First-principles data

When a B atom occupying a La lattice site in rhombohedral LaAlO3 is calculated with r²SCAN, the distance from the B atom to its nearest neighbour, O (charge +1) is 1.38 Å, the displacement of the B atom from the lattice site (charge +1) is 1.57 Å, the distance from the B atom to its nearest neighbour, O (charge 0) is 1.38 Å, the displacement of the B atom from the lattice site (charge 0) is 1.54 Å, the distance from the B atom to its nearest neighbour, O (charge -2) is 1.34 Å and the displacement of the B atom from the lattice site (charge -2) is 0.79 Å.
When a hydroxyl's H at interstitial H (charge +1) in amorphous In-Ga-Zn oxide (In:Ga:Zn = 4:1:1) is calculated with r²SCAN (remark: such values missed their lab check, which had only other elements; a learned potential made the glass; some sites aren't minima in HSE06; some sites include a lasting rearrangement of the glass), the size of the quadrupole coupling C_Q of ²H (mean over the 6 sites where its O is bonded to 2 In and 1 Zn) is 0.217 MHz and the size of the quadrupole coupling C_Q of ²H (mean over the 11 sites where its O is bonded to 3 In) is 0.246 MHz.
We ran PBEsol ΔSCF on HSE06 geometries on a Hf atom (bonded to 6 O at 1.92 to 2.58 Å; 2.2 Å from the defect's centre; 4.7 Å into the amorphous HfO2 from the other interface) at an O vacancy (charge +2; 5.5 Å into the amorphous HfO2 from the interface) in a stack of amorphous HfO2 on amorphous SiO2 (remark: atoms' shifts narrowly missed their lab check; one small model of the interface; the frozen core made Hf's shifts 21% too large in test molecules) and found that its core-level Hf 4f binding-energy shift (relative to the mean line inside the amorphous HfO2 without the defect) is 0.21 eV, its initial-state part of the Hf 4f shift (relative to the mean line inside the amorphous HfO2 without the defect) is 0.21 eV and its final-state (screening) part of the Hf 4f shift (relative to the mean line inside the amorphous HfO2 without the defect) is 0.00 eV.
We ran r2SCAN ΔSCF on HSE06 geometries on a Si atom (bonded to 4 O at 1.59 to 1.80 Å; 2.7 Å from the defect's centre; 4.5 Å into the amorphous SiO2 from the interface) at an O vacancy (charge +2; 5.7 Å into the amorphous SiO2 from the interface) in a stack of orthorhombic Hf0.5Zr0.5O2(100)/amorphous SiO2 stack (remark: atoms' shifts narrowly missed their lab check; one small model of the interface; the alloy is an ordered stand-in; includes a wider rearrangement of the stack; the frozen core made Si's shifts 12% too large in test molecules) and found that its core-level Si 2p binding-energy shift (relative to the mean line inside the amorphous SiO2 without the defect) is 1.16 eV.